First-principles data

Formula & Symmetry & Method & Result \\
\hline
orthorhombic CaGa$_{3}$InTi$_{2}$ & Fmm2, no. 42 & PET-OMat-S (machine-learned potential) & shear modulus (Hill average) 40.96 GPa; Young's modulus (Hill average) 102.9 GPa; highest zone-centre vibration of the computed cell 261.1 cm⁻¹; energy of mixing from CaTi2Ga4 and CaTi2In4 in the I4/mmm structure 18.80 meV/atom; Poisson's ratio (Hill average) 0.256; longitudinal speed of sound in a polycrystal 4.686 km/s \\
tetragonal Fe$_{2}$Ge & I4/mmm, no. 139 & MACE-MPA-0 (machine-learned potential) & shear modulus (Hill average) 55.19 GPa; Young's modulus (Hill average) 148.2 GPa; elastic constant C11 179.2 GPa; elastic constant C12 156.0 GPa; elastic constant C13 124.6 GPa; elastic constant C33 253.5 GPa \\
tetragonal KMg$_{2}$RbSb$_{2}$ & P4mm, no. 99 & PET-OMAD-S (machine-learned potential) & shear modulus (Hill average) 13.34 GPa; Young's modulus (Hill average) 33.23 GPa; elastic constant C11 47.92 GPa; elastic constant C12 9.14 GPa; elastic constant C13 13.15 GPa; elastic constant C33 31.20 GPa \\
orthorhombic AgAu$_{3}$Pd$_{4}$Pt & Imm2, no. 44 & EAM (force field) & shear modulus (Hill average) 40.06 GPa; Young's modulus (Hill average) 111.5 GPa; highest zone-centre vibration of the computed cell 168.7 cm⁻¹; energy of mixing from PtPd4Ag4 and PtPd4Au4 in the I4/mmm structure -5.313 meV/atom; Poisson's ratio (Hill average) 0.391; longitudinal speed of sound in a polycrystal 3.794 km/s \\
Fe4Co4PtNi & Amm2 & PET-OMat-S (machine-learned potential) & shear modulus (Hill average) 55.28 GPa; Young's modulus (Hill average) 147.2 GPa; Poisson's ratio (Hill average) 0.332; longitudinal speed of sound in a polycrystal 4.666 km/s; transverse speed of sound in a polycrystal 2.341 km/s; elastic Debye temperature 344.0 K \\
K2Mg2AsBi & P4mm & PBEsol & shear modulus (Hill average) 16.15 GPa; Young's modulus (Hill average) 39.70 GPa; elastic constant C11 58.06 GPa; elastic constant C12 7.59 GPa; elastic constant C13 13.59 GPa; elastic constant C33 36.85 GPa \\
TaMo3Ge4Si4 & Pm & PET-OMAD-S (machine-learned potential) & shear modulus (Hill average) 118.0 GPa; Young's modulus (Hill average) 289.0 GPa; Poisson's ratio (Hill average) 0.225 \\
ZrSn4S2Se8 & Cm & SevenNet-0+D3(BJ) (machine-learned potential) & shear modulus (Hill average) 13.61 GPa; Young's modulus (Hill average) 35.54 GPa; Poisson's ratio (Hill average) 0.306 \\
PdAu2Sn2 & C2/c & PET-OMat-S (machine-learned potential) & shear modulus (Hill average) 17.13 GPa; Young's modulus (Hill average) 48.34 GPa; Poisson's ratio (Hill average) 0.411; longitudinal speed of sound in a polycrystal 3.082 km/s; transverse speed of sound in a polycrystal 1.198 km/s; elastic Debye temperature 147.7 K \\
tetragonal HfSi$_{3}$Ta$_{4}$ & I4/mcm, no. 140 & PET-OMat-S (machine-learned potential) & shear modulus (Hill average) 103.0 GPa; Young's modulus (Hill average) 262.0 GPa; elastic constant C11 384.0 GPa; elastic constant C12 111.5 GPa; elastic constant C13 116.9 GPa; elastic constant C33 275.7 GPa \\
Hf2Zn2Ga & P4/mbm & SevenNet-l3i5 (machine-learned potential) & shear modulus (Hill average) 30.33 GPa; Young's modulus (Hill average) 84.04 GPa; elastic constant C11 143.6 GPa; elastic constant C12 132.9 GPa; elastic constant C13 95.71 GPa; elastic constant C33 165.4 GPa \\
ZrPtSe4 & C2/m & rVV10 & shear modulus (Hill average) 13.76 GPa; Young's modulus (Hill average) 36.42 GPa; Poisson's ratio (Hill average) 0.324 \\
monoclinic Li$_{3}$NaNpO$_{5}$ & Cm, no. 8 & PBEsol & shear modulus (Hill average) 38.31 GPa; Young's modulus (Hill average) 95.91 GPa; highest zone-centre vibration of the computed cell 686.3 cm⁻¹; largest spin moment on one atom 0.905 μB; energy of mixing from Na4NpO5 and Li4NpO5 in the I4/m structure 27.95 meV/atom; Poisson's ratio (Hill average) 0.252 \\
triclinic Cu$_{4}$SeSi$_{2}$Te$_{7}$Zn$_{2}$ & P1, no. 1 & PET-OMAD-S (machine-learned potential) & shear modulus (Hill average) 24.01 GPa; Young's modulus (Hill average) 63.24 GPa; highest zone-centre vibration of the computed cell 349.6 cm⁻¹; energy of mixing from Cu2ZnSiTe4 and Cu2ZnSiSe4 in the P1 structure 7.361 meV/atom; Poisson's ratio (Hill average) 0.317; longitudinal speed of sound in a polycrystal 3.946 km/s \\
Ga2AlAsS3 & Cm & PBEsol & shear modulus (Hill average) 24.37 GPa; Young's modulus (Hill average) 60.92 GPa; highest zone-centre vibration of the computed cell 498.5 cm⁻¹; Poisson's ratio (Hill average) 0.250; longitudinal speed of sound in a polycrystal 4.521 km/s; transverse speed of sound in a polycrystal 2.611 km/s \\
hexagonal AsLaPt & P$\bar{6}$m2, no. 187 & PET-OMat-S (machine-learned potential) & shear modulus (Hill average) 39.88 GPa; Young's modulus (Hill average) 105.5 GPa; elastic constant C11 187.1 GPa; elastic constant C12 107.3 GPa; elastic constant C13 54.95 GPa; elastic constant C33 124.1 GPa \\